Computed values

PbLiSb₂ in No. 123 by r²SCAN+rVV10 → density 7.31 g/cm³, energy above competing phases 95 meV/atom, cohesive energy 2.76 eV/atom, states at Fermi level 0.39 per eV per atom
Ag₂YbSi₂ in No. 139 by r2SCAN → density 7.98 g/cm³, energy above competing phases -5 meV/atom, cohesive energy 3.77 eV/atom
TaIBr₃ in No. 71 by r²SCAN+D4 → density 5.70 g/cm³, energy above competing phases 7 meV/atom
PbTl₄O₃ in No. 166 by optB86b-vdW → density 10.10 g/cm³, energy above competing phases 39 meV/atom
ZnNa₂PCl in No. 194 by r2SCAN → density 2.82 g/cm³, energy above competing phases 8 meV/atom, cohesive energy 2.83 eV/atom
Ti₂CaN₃ in No. 71 by r2SCAN → density 4.16 g/cm³, energy above competing phases 28 meV/atom, cohesive energy 6.01 eV/atom, states at Fermi level 0.42 per eV per atom
LaAg2In in Fm-3m by r²SCAN+rVV10 → density 8.51 g/cm³, energy above competing phases 13 meV/atom, cohesive energy 3.70 eV/atom, states at Fermi level 0.35 per eV per atom
GeF₂ in No. 62 by r2SCAN → density 3.74 g/cm³, energy above competing phases 17 meV/atom, cohesive energy 4.05 eV/atom; vs experimental value: GeF2 (P212121): cohesive energy 4.19 eV per atom (heats of formation); GeF2 (orthorhombic, P212121): density 3.64 g/cm³ (298 K)
In₂AcLa₅ in No. 139 by PBEsol → density 7.58 g/cm³, states at Fermi level 1.50 per eV per atom
AlTaIr₂ in No. 139 by PBEsol → density 16.60 g/cm³, states at Fermi level 0.23 per eV per atom
RuSi₄ in No. 166 by r2SCAN → density 4.43 g/cm³, cohesive energy 4.99 eV/atom, states at Fermi level 0.351 per eV per atom
IrBiAs in P21/c by r2SCAN → density 12.44 g/cm³, energy above competing phases -25 meV/atom, cohesive energy 4.42 eV/atom
IrLi in No. 187 by r2SCAN → density 12.48 g/cm³, cohesive energy 4.61 eV/atom, states at Fermi level 0.54 per eV per atom
CaRa₂Br₆ in No. 189 by r²SCAN+rVV10 → density 5.56 g/cm³, energy above competing phases 23 meV/atom, cohesive energy 4.02 eV/atom
Ga₂PtLi in No. 225 by r2SCAN → density 9.98 g/cm³, energy above competing phases 14 meV/atom, cohesive energy 3.89 eV/atom, states at Fermi level 0.21 per eV per atom
AgNa in No. 221 by r2SCAN → density 4.95 g/cm³, states at Fermi level 0.26 per eV per atom